formula; system; method; remark; ¹⁷O C_Q [MHz]; quadrupole asymmetry parameter η
a-InGaZnO4 at a low density of 5.53 g/cm³; O atom (bonded to 2 In, 1 Ga and 1 Zn at 1.88 to 2.41 Å), non-defective cell, melt-quench realization 3; r2SCAN; "such values missed their lab check; a learned potential made the glass"; 2.90; 0.24